Computed values

CH2CH2OH* → CH2CHOH* + H* on Pt(111) by harmonic transition-state theory on r²SCAN+rVV10//rev-vdW-DF2 (remark: the same calculation in rev-vdW-DF2 missed its lab check on barriers) → lg(k_fwd/s⁻¹) at 200 °C 9.6, lg(k_fwd/s⁻¹) at 300 °C 10.3, lg(k_fwd/s⁻¹) at 400 °C 10.8, log10(k_rev/s⁻¹) at 300 °C, per site at unit coverages 4.9
reaction Ni(iPr-amd)2(g) + 4 SiH3Cl(g) → NiSi2(s) + 2 CH3CH(CH3)NCCH2(g) + 2 SiCl2(g) + 2 CH3CN(g) + C2H2(g) + 10 H2(g), iPr-amd: N,N'-diisopropylacetamidinate by ωB97M(2) with measured sublimation enthalpies and rev-vdW-DF2's formation energy of the solid (remark: the same calculation in ωB97M-V missed its lab check) → ΔH_rxn(298 K) 9.25 eV
C on Se's site in free-standing monolayer 1T-ZrSe2 by DFT-HSE06 (remark: a shallow level, mostly set by the cell's size; depends on the cell's size; one charge is never the lowest in HSE06 (negative U); such values missed their lab check) → (-/2-) defect level above the top of the valence band 0.43 eV, (-/2-) defect level below the bottom of the conduction band 0.78 eV, (-1/-2) transition level referenced to vacuum -5.75 eV
Σ5 (001) twist grain boundary in rock-salt TiC by PBEsol + Landauer transport (remark: the same calculation in r2SCAN missed its lab check on pure metals' clean boundaries) → area-specific resistance 29.6 fΩ m², mean electron reflection probability 90.0 %, conductance per area from the Landauer formula 0.03041 ×10¹⁵ S/m²
porous organosilicate glass (SiCOH) with two methyl groups to three Si (modelled as Si27C18O45H54), one NH3 molecule by PBE0-D3(BJ) on r²SCAN+rVV10 geometries (remark: not checked against measurements; the glass is a bond-switching model; in some cells what the saddle joins is unconfirmed, or one of the path's saddles is unconfirmed, so the barrier may be too low, or a lower path may be missing, or the top is approximate, as no saddle converged) → energy barrier for permeation from the gas phase to the highest saddle point on the most favourable path through the glass, median across 5 simulation cells -0.23 eV, median migration energy Em of 5 model cells (deepest site to the peak of the lowest-barrier path across the glass) 0.17 eV
native cobalt oxide, modelled as wurtzite CoO(0001) with 5.7 bridging OH/nm², (dimethylamino)trimethylsilane adsorbed, 1.40 nm² cell by transition-state theory on HSE06-D3(BJ)//r²SCAN+rVV10 (remark: not checked against measurements) → Arrhenius desorption activation energy of the intact molecule at 250 °C 0.69 eV, 150 °C rate constant for desorption as the intact molecule, as log10(k/s⁻¹) 9.3, 250 °C rate constant for desorption as the intact molecule, as log10(k/s⁻¹) 10.9, 350 °C rate constant for desorption as the intact molecule, as log10(k/s⁻¹) 12.0, 450 °C rate constant for desorption as the intact molecule, as log10(k/s⁻¹) 12.7
uncovered TiN(100) compared with amorphous SiO2 having an OH density of 4.1 nm⁻², initial uptake of WF6 after the inhibitor acetylacetone (enol) (100 Pa; a layer with a one-molecule gap in each cell wherever it stays), precursor at 10 Pa by transition-state theory on r²SCAN+rVV10 (no better than guessing on published processes) (remark: this method missed its lab check on sticking probabilities; first steps on ideal surfaces, not a film's selectivity; one patch of a glass that a learned potential made; the slab has a lower form; this approach missed its lab check on selectivity; uptake on TiN(100) is rough) → log10(rate on TiN(100) / rate on SiO2) at 250 °C 4.8, log10(rate on TiN(100) / rate on SiO2) at 400 °C 4.9, log10(rate on TiN(100) / rate on SiO2) at 550 °C 4.8
the aqueous equilibrium [Co(C3H4N2)(H2O)5]²⁺ ⇌ [Co(C3H4N2)(OH)(H2O)4]⁺ + H⁺, ligand, in any protonation state: imidazole by ωB97M-V/C-PCM//B3LYP-D4 with no outer waters and a literature proton hydration energy (remark: the same calculation in ωB97M-V/SMD missed its lab check) → acid ionization constant (pK_a) at 25 °C 8.3
Cl occupying Sc sites at the coincidence-lattice interface of Al3Sc(111) against N-terminated TiN(111), most stable site, one solute atom per 0.87 nm², matched at 1:4 surface cells, rotated by 0°, TiN strained by -3.4% and -3.4% by DFT-r2SCAN (remark: an idealized interface, with no sites tried inside the TiN) → minimum Cl-Al distance from the solute 2.37 Å, minimum Cl-N distance from the solute 3.07 Å, Q_Bader(Cl solute) -1.15 e, Voronoi polyhedral volume of the Cl solute atom 17.0 Å³
Si-doped tetragonal Hf0.5Zr0.5O2 (P42/nmc) with 6.25% of the cation sites substituted, clamped to the polar phase's (111) plane at -2% biaxial strain, in its own lowest orientation, one quasi-random Hf15Zr15Si2O64 cell by DFT-r2SCAN (remark: the same calculation in r2SCAN+rVV10 missed its lab check; the tetragonal cell is distorted, and is tetragonal only on average) → average clamped static dielectric constant 27.0, static permittivity normal to the film at fixed strain, with its fourfold axis at about 55° to the film's normal 24.9, lowest principal low-frequency permittivity at constant strain, electronic plus ionic 19.4, middle principal static relative permittivity at fixed strain 25.6, largest eigenvalue of the static dielectric tensor at fixed strain 36.1
adsorbed MoO2Cl2 + adsorbed Si → adsorbed MoO2Cl + adsorbed SiCl on Si-terminated Mo5Si3(110) by harmonic transition-state theory on r²SCAN+rVV10//rev-vdW-DF2 (remark: the same calculation in rev-vdW-DF2 missed its lab check on barriers) → log10(k_rev/s⁻¹) at 300 °C, per site at unit coverages 2.0
In-Ga-Zn oxide (amorphous, 1:3:6 metal atomic ratio), O atom (neighbours Zn at 1.94 Å (which has 3 O), Zn at 1.97 Å (4 O), Zn at 2.00 Å (4 O), Zn at 2.12 Å (5 O); 3.02 Å from the defect) at an O vacancy (charge +1; the missing O was bonded to 1 In, 1 Ga and 2 Zn; nearest metals Zn at 1.8 Å, Zn at 1.9 Å, Ga at 2.3 Å, In at 2.5 Å and Zn at 2.8 Å) by LAK on r²SCAN geometries (remark: a learned potential made the glass; this form is never the stable one in HSE06) → s-channel spin population in the atom's projector augmented-wave sphere 0.005 electrons, np↑ − np↓ within the atomic PAW sphere 0.053 electrons